## Sc8AsPS4 [Amm2]
DFT (r2SCAN) results
formation energy from the elements: -1.69 eV per atom